Simulation summary

When a sheet of Sb2Te3 (R-3m) (3 layers) is calculated with HSE06, the ionization energy is 4.73 eV. We ran PBEsol on tetragonal SnPb4Se5 (100) (I4/mmm, #139) (4.3 Å thin film) and found that its calculated electronic band gap is 1.30 eV.